First-principles data

Formula  System  Method  Remark  Result
dissociation of CO from adsorbed Rh(acac)(CO)2, leaving Rh(acac)(CO)* and CO*, on Rh(111) with 11.4 Al per nm² precovered  1.57 nm² cell, acac: acetylacetonate  harmonic transition-state theory on RPBE//rev-vdW-DF2  the layer has a lower arrangement that the search missed; the surface itself rearranges; the search may have missed a lower arrangement of the layer; may be too fast, as any rise to the separated fragments isn't counted  log10 of the reaction probability per gas-surface collision at 300 °C 0.0
HI* → H* + I* on I-precovered Mo(321) (6.3 I atoms/nm²)  periodic surface cell of 1.11 square nanometres  harmonic transition-state theory on r2SCAN+rVV10//rev-vdW-DF2  the same calculation in rev-vdW-DF2 missed its lab check on clean surfaces' barriers; any barrier to entering the layer is left out  log10 of the reactive sticking coefficient at 300 °C, neglecting site blocking by the layer 0.0
HCOOH* → HCOO* + H* on Ru(10-15) already carrying 5.9 × 10¹⁴ C2H5/cm²  periodic surface cell of 1.35 square nanometres  harmonic transition-state theory on RPBE//rev-vdW-DF2  the layer has a lower arrangement that the search missed; the layer rearranges into a higher form than its reference, and a lower one may exist; the search may have missed a lower arrangement of the layer; any barrier to entering the layer is left out  log10 of the reactive sticking coefficient at 300 °C, neglecting site blocking by the layer -13.2